Calculations on the recoil ejection of O from the surface of monolayer of MoS2, then modified (added O: 0.7 per nm²) (single recoil event of 4.231 eV, outermost O knocked outward at 0° to the surface normal, 1 O-S bond to the substrate, 1.40 nm² supercell at 0 K) with r2SCAN molecular dynamics yield an upward displacement of the O atom at 8.63 fs of 0.52 Å, an upward displacement of the O atom at 27.52 fs of 1.06 Å, an upward displacement of the O atom at 48.52 fs of 1.54 Å and an upward displacement of the O atom at 72.52 fs of 2.04 Å.